DFT results

According to r²SCAN+rVV10, W2TiSe6 (P-6m2) has a theoretical density of 7.528 g/cc, an avg. NN distance rNN of 2.538 Å, a cell parameter a of 3.353 Å, a c-axis length of 20.14 Å and a mean bond length between the Se site and its 3 nearest neighbours of 2.538 Å.
At the GGA-PBEsol level, Ru8Cu (I4/mmm) shows a theoretical density of 12.17 g/cc, an avg. NN distance rNN of 2.614 Å, a cell parameter a of 7.978 Å, a c-axis length of 3.738 Å and a mean bond length between the Ru site and its 12 nearest neighbours of 2.651 Å.
According to rev-vdW-DF2, Zr3SSe3Te2 (Cm, #8) has a theoretical density of 5.542 g/cc, an avg. NN distance rNN of 2.688 Å, a cell parameter a of 14.28 Å, a b-axis length of 3.794 Å, a c-axis length of 9.231 Å and an angle β between the conventional lattice vectors a and c of 107.0 °.
At the r²SCAN level, Ni2SiO4 (Fd-3m) (+3% biaxial strain in the (001) plane) shows a theoretical density of 5.163 g/cc, an avg. NN distance rNN of 1.773 Å, a minimum first-shell coordination distance d_min of Ni of 2.028 Å, a maximum first-shell bond length around nickel of 2.121 Å and a strain along the (001) plane normal of -2.338 %. In the lab, unstrained Ni2SiO4 (spinel, Fd-3m) shows a density of 5.346 g/cm³ (from X-ray cell).
According to r²SCAN, V3Ru2 (C2/m, #12) has a theoretical density of 8.902 g/cc, an avg. NN distance rNN of 2.553 Å, a cell parameter a of 7.266 Å, a b-axis length of 4.196 Å, a c-axis length of 4.973 Å and an angle β between the conventional lattice vectors a and c of 119.1 °.
According to HSE, Ag2SiTe3 (Cc) has a theoretical density of 5.680 g/cc, an avg. NN distance rNN of 2.595 Å, a cell parameter a of 7.546 Å, a b-axis length of 13.57 Å, a c-axis length of 7.457 Å and an angle β between the conventional lattice vectors a and c of 106.3 °.
At the GGA-PBEsol level, Zr5PtFe4 (P4/mmm, #123) (spins alternating (110) planes) shows a theoretical density of 9.178 g/cc and an avg. NN distance rNN of 2.724 Å.
At the r²SCAN level, HgCdTeSe (P4/mmm, #123) shows a theoretical density of 8.332 g/cc, an avg. NN distance rNN of 2.936 Å, a cell parameter a of 4.151 Å, a c-axis length of 6.008 Å and a mean bond length between the Hg site and its 6 nearest neighbours of 2.958 Å.
At the r²SCAN level, PtPdSi (F-43m, #216) shows a theoretical density of 11.86 g/cc, an avg. NN distance rNN of 2.466 Å, a cell parameter a of 5.694 Å and a minimum nearest-neighbour distance for Pt of 2.466 Å.
At the r²SCAN level, CsCl-type CoSi (Pm-3m) (+0.8% uniaxial strain along [001]) shows a theoretical density of 6.838 g/cc, an avg. NN distance rNN of 2.394 Å, a minimum first-shell coordination distance d_min of Co of 2.394 Å, a maximum first-shell bond length around cobalt of 2.394 Å and an average transverse strain of -0.268 %. When unstrained CoSi (P213) is measured, the density is 6.56 g/cm³ (300 K).
At the r²SCAN level, AgCo2GaTe4 (I-42m, #121) (remark: not the ground state; doubtful) shows a theoretical density of 6.418 g/cc, an avg. NN distance rNN of 2.512 Å, a cell parameter a of 6.001 Å, a c-axis length of 11.58 Å and a mean bond length between the Co site and its 4 nearest neighbours of 2.448 Å.
At the r²SCAN level, BaRhSi (P2_13, #198) shows a theoretical density of 6.085 g/cc, an avg. NN distance rNN of 2.574 Å, a cell parameter a of 6.641 Å and a mean bond length between the Rh site and its 3 nearest neighbours of 2.375 Å.
According to GGA-PBEsol, Fe5Zn2Si (Cmmm, #65) (remark: not the ground state) has a theoretical density of 8.003 g/cc, an avg. NN distance rNN of 2.468 Å, a cell parameter a of 4.953 Å, a b-axis length of 14.81 Å, a c-axis length of 4.956 Å and a mean bond length between the Zn site and its 14 nearest neighbours of 2.693 Å.
At the r²SCAN level, Nb4Pt5Pd (P4/mmm, #123) shows a theoretical density of 15.12 g/cc, an avg. NN distance rNN of 2.796 Å, a cell parameter a of 2.801 Å, a c-axis length of 20.34 Å and a mean bond length between the Nb site and its 12 nearest neighbours of 2.827 Å.
According to r²SCAN, Ir3Rh3Pt2Al8 (Fmm2) (Fmm2 order with 71% unlike pairs) has a theoretical density of 11.37 g/cc, an avg. NN distance rNN of 2.589 Å, a cell parameter a of 6.464 Å, a b-axis length of 16.41 Å and a c-axis length of 8.209 Å.
At the HSE level, Na2MgZrSeS3 (C2/m) (C2/m order with 50% unlike pairs) shows a theoretical density of 3.350 g/cc, an avg. NN distance rNN of 2.666 Å, a cell parameter a of 13.18 Å, a b-axis length of 7.576 Å, a c-axis length of 8.005 Å and an angle β between the conventional lattice vectors a and c of 123.4 °.
At the r²SCAN level, SrAl2PbO6 (R32, #155) shows a theoretical density of 6.923 g/cc, an avg. NN distance rNN of 1.982 Å, a cell parameter a of 5.313 Å, a c-axis length of 13.09 Å and a mean bond length between the Pb site and its 3 nearest neighbours of 2.169 Å.
According to GGA-PBEsol, Li5MnPt6 (Immm, #71) (spins alternating (110) planes) has a theoretical density of 12.99 g/cc and an avg. NN distance rNN of 2.606 Å.
According to r²SCAN, La2PdPtAl2N2 (P2_1/m, #11) has a theoretical density of 7.853 g/cc, an avg. NN distance rNN of 2.140 Å, a cell parameter a of 7.942 Å, a b-axis length of 3.977 Å, a c-axis length of 8.854 Å and an angle β between the conventional lattice vectors a and c of 90.02 °.
According to r²SCAN, La3YAu4Si4 (C2/m) has a theoretical density of 8.556 g/cc, an avg. NN distance rNN of 2.733 Å, a cell parameter a of 18.34 Å, a b-axis length of 4.338 Å, a c-axis length of 7.518 Å and an angle β between the conventional lattice vectors a and c of 114.2 °.
At the GGA-PBEsol level, Cr3Pt4Cu (P4/mmm, #123) (remark: not the ground state) shows a theoretical density of 15.76 g/cc, an avg. NN distance rNN of 2.615 Å, a cell parameter a of 2.655 Å, a c-axis length of 14.95 Å and a mean bond length between the Cr site and its 12 nearest neighbours of 2.644 Å.
According to HSE, ZnAl2SnO6 (R3, #146) (R3 order with 23% unlike pairs) has a theoretical density of 5.617 g/cc, an avg. NN distance rNN of 1.928 Å, a cell parameter a of 5.040 Å and a c-axis length of 26.93 Å.
According to GGA-PBEsol, Co4AgNiAl2 (Cmmm, #65) has a theoretical density of 8.013 g/cc, an avg. NN distance rNN of 2.461 Å, a cell parameter a of 5.160 Å, a b-axis length of 7.039 Å, a c-axis length of 5.207 Å and a mean bond length between the Ag site and its 12 nearest neighbours of 2.596 Å.
According to r²SCAN, CaYLi2Pb2 (P-3m1, #164) has a theoretical density of 6.157 g/cc, an avg. NN distance rNN of 2.969 Å, a cell parameter a of 4.810 Å, a c-axis length of 7.501 Å and a mean bond length between the Pb site and its 3 nearest neighbours of 2.777 Å.